First-principles data

crystal & space group & system & functional & remark & result \\
\hline
unmodified gold (111) & - & ordered monolayer of the carboxylic acid C13H26O2 (R-COOH → RCOO* + ½ H2, R = dodecyl), molecular coverage 3.92 nm⁻², 2 per periodic cell & r²SCAN+rVV10 on rev-vdW-DF2 geometries & this kind of calculation missed its lab check; such changes were mostly too negative; without the herringbone reconstruction & work function difference (coated minus uncoated) -0.66 eV \\
alpha-quartz SiO2 & P3_221, trigonal & Br_{O}, M_tot = 0 μ_B at q = +1, M_tot = 1 μ_B at q = 0 & r²SCAN + one-dimensional multiphonon theory with HSE06 coupling & one vibration describes it poorly; such values missed their lab check badly, and real capture can be far faster & direct multiphonon hole capture cross-section at room temperature, charge state 0 3e-20 cm² \\
monoclinic HfO2 & P2_1/c, monoclinic & C_{O}, O site with 3 Hf ligands, mean bond length 2.08 Å, net spin moment 0 μB when the charge is +4 and 1 μB when it is +3, metastable geometry at charge +4 & HISS & it has rearranged away from the named sites & generalized coordinate change ΔQ, charge states +4/+3 3.10 amu^½ Å; largest atom displacement on changing charge state, +4/+3 0.21 Å \\
β-Si3N4(0001) with 6.0 OH and 6.0 NH per nm², carrying the product of Ru(dmbd)(CO)3 → Ru(dmbd)(CO)2* + CO & - & reaction Ru(dmbd)(CO)2* + H2 → Ru(dmbd)(CO)(H2)* + CO, 1.50 nm² cell, gas at 10 Pa & transition-state theory on rev-vdW-DF2//r²SCAN+rVV10 & not checked against measurements; the adsorbed and transition states count from slightly different forms of the surface; the reference surface relaxed to a lower form; the slab has a lower form & lg(k/s⁻¹) for the reaction starting from the adsorbed state, 250 °C -5.0 \\
gaseous InCl(PH3) & - & name: chloro(phosphine)indium & PBE0-D3(BJ)//ωB97X-D3(BJ) & not checked against measurements & IP_vert 8.72 eV; adiabatic ionization energy 8.16 eV; electron affinity (vertical) 0.31 eV; electron affinity E(optimized neutral) − E(optimized anion) 0.43 eV; anion VDE 0.51 eV \\
amorphous gallium-zinc oxide (2:1 Ga:Zn) & - & Ga atom (neighbours O at 1.84, 1.88, 1.90 and 1.92 Å; nearest metal Ga at 3.02 Å; 6.54 Å from the defect) at an O vacancy (charge +1; the missing O was bonded to 3 Ga; nearest metals Ga at 1.5 Å, Ga at 2.2 Å, Ga at 2.6 Å, Zn at 3.3 Å and Ga at 3.3 Å) & LAK on r²SCAN geometries & not checked against measurements; a learned potential made the glass; the isotropic part lacks core polarization; this form is never the stable one in HSE06 & ⁶⁹Ga isotropic hyperfine coupling constant 157 MHz; smallest-magnitude principal value of the ⁶⁹Ga hyperfine tensor 152 MHz; ⁶⁹Ga hyperfine principal value (intermediate in magnitude) 152 MHz; ⁶⁹Ga hyperfine coupling A_zz (largest-magnitude principal value) 168 MHz \\
rutile TiO2 & P42/mnm & vacancy of Ti, charge -1, spin 1/2, about C1 symmetry, nucleus: O with 3 Ti at 1.89 to 2.03 Å, 2.46 Å from the atom with the most spin & PBEsol on HSE06 geometries & this charge is never the stable one; the state is in doubt & a_iso(¹⁷O) -10.1 MHz; A_dip(¹⁷O) (A∥ = A_iso + 2A_dip) -7.27 MHz; ∫(ρ↑ − ρ↓) dV over the atom's Voronoi cell 0.045 electrons \\
gas-phase dissociative electron attachment e⁻ + IrCp(CO)(SMe2) → Ir(CO)(SMe2) + Cp⁻ & - & - & PBE0-D3(BJ)//ωB97X-D3(BJ) & not checked against measurements & E_th (thermochemical, 0 K) 1.84 eV \\
WZ GaN(0001) between N-terminated MoN(0001) plates with no voltage across them & - & 8 cation planes thick, NiAs-type MoN strained to fit the film, abrupt single-domain model, at the interface that the polarization points away from & r²SCAN+rVV10 & not checked against measurements; an electrode reconstructed & area-normalized count of contacts between N in the film and N in the electrode 11.4 per nm²; nearest film nitrogen to electrode nitrogen distance 1.43 Å; avg. film-to-electrode N–N contact length 1.43 Å; interfacial Ga–N contact density (Ga in the film, N in the electrode) 3.8 per nm²; shortest contact distance between film Ga and electrode N atoms 1.88 Å; average Ga(film)–N(electrode) contact distance 1.88 Å \\
hexagonal Mg3Pt & P6_3/mmc, hexagonal & r2SCAN lattice parameters and atomic positions & hybrid DFT (HSE06) & - & ballistic conductance per unit area across the (0001) plane 0.685 ×10¹⁵ S/m²; ballistic conductance per unit area across the (10-10) plane 0.670 ×10¹⁵ S/m²; ballistic conductance per unit area across the (11-20) plane 0.655 ×10¹⁵ S/m²; ballistic conductance per unit area across the (10-11) plane 0.698 ×10¹⁵ S/m² \\
gaseous TiCpCl3 & - & name: trichloro(cyclopentadienyl)titanium & binary-encounter-Bethe (BEB) theory on Hartree-Fock orbitals with an ωB97M-V threshold & not checked against measurements; Hartree-Fock's electronic state may differ from DFT's & k_ion (Maxwellian electrons, k_BT = 2 eV) 4.5e-16 m³/s; k_ion (Maxwellian electrons, k_BT = 3 eV) 4e-15 m³/s; k_ion (Maxwellian electrons, k_BT = 5 eV) 2.7e-14 m³/s; k_ion (Maxwellian electrons, k_BT = 10 eV) 1.5e-13 m³/s \\
gas-phase ion-pair formation e⁻ + InH2(NHMe) → InH(NHMe)⁺ + H⁻ + e⁻ & - & - & CCSD(T)//ωB97X-D3(BJ) & not checked against measurements & E_th (thermochemical, 0 K) 8.90 eV \\